Computed values

compound	space group	functional	result
CuCrZrS4	Imma	r2SCAN shifted to the HSE06 gap	index of refraction along a at a wavelength of 589 nm 4.04; n (E ∥ b, λ = 589 nm) 3.40; refractive index at 589 nm for light polarized along c 3.83
GeHTe	P-1	r2SCAN+rVV10 shifted to the HSE06 gap	index of refraction along a at a wavelength of 589 nm 2.64; index of refraction at 589 nm for light polarized 27° from the c-axis 3.19; principal refractive index at 589 nm (22° from b) 4.66
trigonal Pb2CdBr6	P-3	r2SCAN shifted to the HSE06 gap + spin-orbit coupling	refractive index perpendicular to the c axis at 589 nm 2.39; refractive index at 589 nm for light polarized along c 2.26
monoclinic BaNbO(IO3)5	Cc	r2SCAN shifted to the HSE06 gap	refractive index for 589 nm light polarised at an angle of 20° to the a-axis 2.06; n (E ∥ b, λ = 589 nm) 2.09; index of refraction at 589 nm for light polarized 42° from the c-axis 2.10
orthorhombic CsZnPuTe3	Cmcm	r2SCAN+rVV10 shifted to the HSE06 gap	index of refraction along a at a wavelength of 589 nm 3.14; n (E ∥ b, λ = 589 nm) 2.50; refractive index at 589 nm for light polarized along c 2.94
tetragonal Cs2NbBr5Cl	I4mm	r2SCAN+rVV10 shifted to the HSE06 gap	refractive index perpendicular to the c axis at 589 nm 2.00; refractive index at 589 nm for light polarized along c 2.03
tetragonal RbMgH2F	P4/mmm	r2SCAN shifted to the HSE06 gap	refractive index perpendicular to the c axis at 589 nm 1.72; refractive index at 589 nm for light polarized along c 1.63
monoclinic Sn2VF6	C2/m	r2SCAN+U+rVV10 shifted to the HSE06 gap	refractive index for 589 nm light polarised at an angle of 24° to the a-axis 1.87; index of refraction at 589 nm for light polarized 12° from the c-axis 1.94; n (E ∥ b, λ = 589 nm) 1.96
triclinic Sr2Co2O5	P1	r2SCAN+U shifted to the HSE06 gap	n(589 nm) nearly ⊥ ab 2.42; refractive index for 589 nm light polarised at an angle of 23° to the a-axis 3.01; principal refractive index at 589 nm (25° from b) 3.17
orthorhombic AcAmZr2O7	Imma	r2SCAN shifted to the HSE06 gap	index of refraction along a at a wavelength of 589 nm 2.00; n (E ∥ b, λ = 589 nm) 2.06; refractive index at 589 nm for light polarized along c 2.00
SrYBr5	P21/m	r2SCAN+rVV10 shifted to the HSE06 gap	refractive index for 589 nm light polarised at an angle of 32° to the a-axis 1.92; n (E ∥ b, λ = 589 nm) 1.93; index of refraction at 589 nm for light polarized 31° from the c-axis 1.95
monoclinic C12H16Cl2O2	P21/c	r2SCAN+rVV10 shifted to the HSE06 gap	refractive index for 589 nm light polarised at an angle of 31° to the a-axis 1.69; n (E ∥ b, λ = 589 nm) 1.71; index of refraction at 589 nm for light polarized 26° from the c-axis 1.77
Mn6O7F5	P1	r2SCAN+U shifted to the HSE06 gap	principal refractive index at 589 nm (42° from b) 2.12; index of refraction at 589 nm for light polarized 22° from the c-axis 2.41; refractive index for 589 nm light polarised at an angle of 47° to the a-axis 2.83
Ba3MgSi2	Ibam	r2SCAN shifted to the HSE06 gap	index of refraction along a at a wavelength of 589 nm 4.76; n (E ∥ b, λ = 589 nm) 3.79; refractive index at 589 nm for light polarized along c 4.00
monoclinic MgV2O6	C2/c	r2SCAN shifted to the HSE06 gap	refractive index at 589 nm for light polarized along c 2.02; RI (589 nm, ⊥ bc plane) 2.05; n (E ∥ b, λ = 589 nm) 2.12
monoclinic C4H6K2MoO11	P21	r2SCAN+U+rVV10 shifted to the HSE06 gap	n (E ∥ b, λ = 589 nm) 1.67; index of refraction at 589 nm for light polarized 21° from the c-axis 1.69; refractive index for 589 nm light polarised at an angle of 26° to the a-axis 1.73
Ba(NH3)2Se2	P-1	r2SCAN+rVV10 shifted to the HSE06 gap	index of refraction along a at a wavelength of 589 nm 1.98; principal refractive index at 589 nm (8° from b) 1.98; n(589 nm) nearly ⊥ ab 2.22
rhombohedral TlCd2PaO6	R3	r2SCAN shifted to the HSE06 gap	refractive index perpendicular to the c axis at 589 nm 2.22; refractive index at 589 nm for light polarized along c 2.18
monoclinic KLiCeO3	P21/m	r2SCAN shifted to the HSE06 gap	index of refraction at 589 nm for light polarized 34° from the c-axis 1.73; n (E ∥ b, λ = 589 nm) 1.93; refractive index for 589 nm light polarised at an angle of 48° to the a-axis 1.94
HgZnTe2	Pmn21	r2SCAN+rVV10 shifted to the HSE06 gap	index of refraction along a at a wavelength of 589 nm 3.65; n (E ∥ b, λ = 589 nm) 3.58; refractive index at 589 nm for light polarized along c 3.52
monoclinic Li2PbSiSe2S2	C2	r2SCAN shifted to the HSE06 gap + spin-orbit coupling	index of refraction at 589 nm for light polarized 49° from the c-axis 2.99; n (E ∥ b, λ = 589 nm) 3.17; refractive index for 589 nm light polarised at an angle of 11° to the a-axis 3.44
Gd3VO7	C2221	r2SCAN shifted to the HSE06 gap	index of refraction along a at a wavelength of 589 nm 2.35; n (E ∥ b, λ = 589 nm) 2.43; refractive index at 589 nm for light polarized along c 2.38
C20H28Cd3N2O20	P-1	r2SCAN+rVV10 shifted to the HSE06 gap	refractive index for 589 nm light polarised at an angle of 30° to the a-axis 1.55; n(589 nm) nearly ⊥ ab 1.85; principal refractive index at 589 nm (48° from b) 1.86
rhombohedral HgHfSe2	R-3m	r2SCAN+rVV10 shifted to the HSE06 gap	refractive index perpendicular to the c axis at 589 nm 4.56; refractive index at 589 nm for light polarized along c 3.20
AcHfIrO6	P312	r2SCAN shifted to the HSE06 gap	refractive index perpendicular to the c axis at 589 nm 1.92; refractive index at 589 nm for light polarized along c 2.69
tetragonal PtCrSnO6	P42nm	r2SCAN shifted to the HSE06 gap	refractive index perpendicular to the c axis at 589 nm 0.69; refractive index at 589 nm for light polarized along c 1.65
Sr2CePtO6	C2/m	r2SCAN shifted to the HSE06 gap	n (E ∥ b, λ = 589 nm) 2.28; refractive index for 589 nm light polarised at an angle of 11° to the a-axis 2.30; index of refraction at 589 nm for light polarized 24° from the c-axis 2.33
monoclinic Li3CeNp2Se6	C2/m	r2SCAN shifted to the HSE06 gap	refractive index along c* at a wavelength of 589 nm 2.62; n (E ∥ b, λ = 589 nm) 2.94; index of refraction along a at a wavelength of 589 nm 3.68
Na2LiIrO4	P2/m	r2SCAN shifted to the HSE06 gap	index of refraction at 589 nm for light polarized 49° from the c-axis 2.07; n (E ∥ b, λ = 589 nm) 2.27; refractive index for 589 nm light polarised at an angle of 31° to the a-axis 2.86
monoclinic C14H18BrF2NO3	P21	r2SCAN+rVV10 shifted to the HSE06 gap	refractive index for 589 nm light polarised at an angle of 44° to the a-axis 1.56; n (E ∥ b, λ = 589 nm) 1.67; index of refraction at 589 nm for light polarized 38° from the c-axis 1.73
trigonal Ac2PH2Br	P-3m1	r2SCAN shifted to the HSE06 gap	refractive index perpendicular to the c axis at 589 nm 2.84; refractive index at 589 nm for light polarized along c 2.75
triclinic Y5Co2O12	P1	r2SCAN+U shifted to the HSE06 gap	refractive index for 589 nm light polarised at an angle of 23° to the a-axis 2.56; index of refraction at 589 nm for light polarized 24° from the c-axis 2.80; n(589 nm, E nearly ⊥ ac) 3.28